With r²SCAN+U, we obtain for the (110) surface of Sr2CoTaO6 (Fm-3m) (ending in half a plane of O over Sr2CoTaO2) an E − E_VBM of occupied surface states of 0.99 eV, an unoccupied surface-state position below the conduction band edge of 0.17 eV and a mean tensile surface stress (τ11 + τ22)/2 of 0.5 N/m.